Formula; Space group; System; Method; Remark; E_vac − E_VBM [eV]; measured
6H-PbI2; -; atomically thin sheet, 3 layers; HSE06@PBE; -; 6.58; -
YTaO4; P21/c; (010) surface, 4.9 Å film; PBE; -; 7.62; -
(11-20) InAlPSb surface; R3m; 4.2 Å film; RPBE; -; 5.12; -
In2SeS; Cm; atomically thin sheet, 2 layers; vdW-DF-cx; doubtful; 5.80; -
AlCl3; C2/m; atomically thin sheet, 1 layer; PBE0@PBE; -; 9.28; -
BiSb3Se3Te3; Pm; atomically thin sheet, 1 layer; HSE06@PBE; doubtful; 5.22; -
TiO2 (anatase); -; (110) surface, 6.7 Å film; PBE; -; 6.54; TiO2 (anatase, I41/amd): ionisation energy = 7.3 eV (valence band maximum relative to vacuum)
(010) Si2GeN4 surface; P21/m; 7.5 Å film; HSE06@PBE; -; 6.70; -
(11-20) GaAlSb2 surface; R3m; 8.8 Å film; PBEsol+D3; -; 4.63; -
PdSeO3; P21/m; sheet, 2 layers; LDA; -; 5.42; -
BiSbSe2Te; -; neutral Se vacancy (V(Se)) (next to 1 Bi and 2 Sb) in a sheet, 20-atom cell; PBE; doubtful; 4.91; -
SnSb2Te4; R-3m; atomically thin sheet, 2 layers; HSEsol; -; 5.10; -